| Compound | Symmetry | System | Functional | Remark | Surface energy [J/m^2] |
|---|---|---|---|---|---|
| bismuth trioxide(100) surface | Pccn | - | r2SCAN | - | 0.21 |
| CdBeS₂(110) surface | Pna2₁ | - | PBEsol | - | 0.51 |
| Cu₂CdSiTe₂S₂(111) surface | Fmm2 | - | r2SCAN+rVV10 | - | 0.47 |
| Tl2PbZrSe4 | C2/c | (221) surface | r2SCAN+rVV10 | - | 0.38 |
| GdCo3B2 | P6/mmm | (10-11) surface | r2SCAN | - | 2.20 |
| Cu6Zn2Ge | P-1 | (1-11) surface | PBEsol | - | 1.17 |
| Fe7Co | R-3m | (10-14) surface | r2SCAN | - | 2.55 |
| Ta₄GaSi(211) surface | I422 | - | r2SCAN | - | 2.65 |
| Sc₂PtGe(112̄) surface | P2₁/m | - | r2SCAN | - | 1.24 |
| HfVMo | Imma | (101) surface | r2SCAN | - | 2.70 |
| Ca₂Hf₇O₁₆(0001) surface | R3̄ | - | r2SCAN | - | 1.31 |
| Na₅YO₄(015) surface | Immm | - | r2SCAN | - | 0.59 |
| AsTeSe2 | P1 | (1-10) surface | r2SCAN | - | 0.04 |
| Er2O2Te | C2/c | (100) surface | r2SCAN | - | 0.72 |
| InAl₇N₈(010) surface | Cm | - | r2SCAN | - | 2.97 |
| MgC₄N₂H₄Cl₂(010) surface | Cmmm | - | r2SCAN | - | 0.07 |
| Ba(BF₄)F(001) surface | P2₁/m | - | r2SCAN | - | 0.25 |
| Ti₅O₂(112) surface | C2/c | - | r2SCAN | - | 1.99 |
| Zn₃Al₂S₆(101̄0) surface | R3 | - | r2SCAN+rVV10 | - | 0.78 |
| VSb₃O₇(010) surface | P1̄ | - | r2SCAN+rVV10 | - | 0.53 |
| AlZr₃N₂(101̄0) surface | P6₃/mmc | - | r2SCAN | - | 1.65 |
| Rh₄SnSb₁₂(301) surface | Im3̄ | - | r2SCAN | - | 0.81 |
| Er₃TlS(103) surface | Pnma | - | r2SCAN | - | 1.10 |
| Sr₃Nb₂O₈(101̄1) surface | R3̄ | - | r2SCAN+rVV10 | perhaps lowered by a distortion | 0.81 |
| Sr2Cd15Sn2 | R-3m | (21-31) surface | r2SCAN | - | 0.63 |
| scheelite-type strontium tungsten oxide(112) surface | - | - | r2SCAN | - | 0.64 |
| Ho₄MgS₇(010) surface | Cm | - | r2SCAN+rVV10 | - | 1.26 |
| YMoC2 | Pnma | (102) surface | r2SCAN | - | 1.80 |
| dysprosium orthoaluminate perovskite(001) surface | - | - | r2SCAN | - | 1.88 |
| potassium pentazolate(001) surface | Cmcm | - | r2SCAN | - | 0.05 |
| VWNi₆(111) surface | P4/mmm | - | r2SCAN | - | 2.82 |
| DyPdZn(101̄0) surface | P6̄2m | - | r2SCAN | - | 1.32 |